Within DFT-HSE06, the Σ9 (771)/(-5-57)[1-10] asymmetric tilt grain boundary in rock-salt MgO (remark: not checked against measurements) is found to have a work of separation of 2.52 J/m².